pyrite-type MgSe2; HSE06; calculated minimum vertical gap between the valence and conduction bands: 2.87 eV
monoclinic BaCrO6Te (No. 5); HSE06; calculated minimum vertical gap between the valence and conduction bands: 2.89 eV
monoclinic Al2GeIn2Te4 (No. 5); HSE06; calculated minimum vertical gap between the valence and conduction bands: 1.94 eV
cubic Ga4Ge17K6Si12Zn (No. 216); HSE06; calculated minimum vertical gap between the valence and conduction bands: 1.03 eV
orthorhombic Ba3InP3 (No. 64); HSE06; calculated minimum vertical gap between the valence and conduction bands: 1.30 eV
stannite CuGaSe4Zn2 (No. 121); HSE06; calculated minimum vertical gap between the valence and conduction bands: 1.80 eV
orthorhombic cadmium peroxide (CdO2) (No. 64); r²SCAN; calculated minimum vertical gap between the valence and conduction bands: 1.86 eV
tetragonal CdMgTe2 (No. 122); HSE06; calculated minimum vertical gap between the valence and conduction bands: 2.45 eV; calculated Eg (with SOC): 2.16 eV
orthorhombic CdCsLuSe3 (No. 63); HSEsol; calculated minimum vertical gap between the valence and conduction bands: 3.04 eV; calculated Eg (with SOC): 2.90 eV; density: 6.03 g/cc; decomposition energy ΔEd (compound minus competing phases): 2 meV per atom
wurtzite AlSb (P63mc); r²SCAN+rVV10; calculated minimum vertical gap between the valence and conduction bands: 1.41 eV [measured: AlSb (zincblende, F-43m): smallest direct gap = 2.3 eV (0 K, at zone centre)]
orthorhombic As7In4Rb9 (No. 64); HSE06; calculated minimum vertical gap between the valence and conduction bands: 1.06 eV
tetragonal silver indium ditelluride (AgInTe2) (No. 122); HSEsol; calculated minimum vertical gap between the valence and conduction bands: 0.96 eV; density: 6.04 g/cc; decomposition energy ΔEd (compound minus competing phases): -51 meV per atom [measured: smallest direct gap = 1.12 eV (300 K, absorption), density = 6.12 g/cm³ (chalcopyrite, X-ray)]
tetragonal GaMoO4 (No. 109); r²SCAN+U; calculated minimum vertical gap between the valence and conduction bands: 2.22 eV; calculated Eg (with SOC): 2.20 eV
AuInO2 (R-3m); HSE06; calculated minimum vertical gap between the valence and conduction bands: 2.47 eV; calculated Eg (with SOC): 0.95 eV
tetragonal FGd2HO4TeY2 (No. 119); HSE06; calculated minimum vertical gap between the valence and conduction bands: 2.42 eV; density: 6.56 g/cc; decomposition energy ΔEd (compound minus competing phases): 30 meV per atom
BeAu2SiSe4 (I-4); HSE06; calculated minimum vertical gap between the valence and conduction bands: 1.32 eV
Nb2Mo4O17 (P-1); HSE06; calculated minimum vertical gap between the valence and conduction bands: 2.87 eV; calculated Eg (with SOC): 2.86 eV
tetragonal Bi2F2O4Zr (No. 139); HSE06; calculated minimum vertical gap between the valence and conduction bands: 4.51 eV; density: 8.54 g/cc; decomposition energy ΔEd (compound minus competing phases): 36 meV per atom
Na2YScS4 (R-3m); HSE06; calculated minimum vertical gap between the valence and conduction bands: 3.71 eV
orthorhombic As3LaZn3 (No. 62); HSEsol; calculated minimum vertical gap between the valence and conduction bands: 0.55 eV; calculated Eg (with SOC): 0.34 eV; density: 6.38 g/cc; decomposition energy ΔEd (compound minus competing phases): -42 meV per atom
tetragonal Al2AsS4 (No. 126); r²SCAN; calculated minimum vertical gap between the valence and conduction bands: 2.55 eV; calculated Eg (with SOC): 2.47 eV
SnOF2 (C2/c); HSE06; calculated minimum vertical gap between the valence and conduction bands: 3.95 eV
triclinic HfO8Ti3 (No. 2); HSE06; calculated minimum vertical gap between the valence and conduction bands: 4.18 eV; calculated Eg (with SOC): 4.06 eV
rhombohedral CaGa3N3 (No. 160); HSE06; calculated minimum vertical gap between the valence and conduction bands: 2.46 eV; calculated Eg (with SOC): 2.46 eV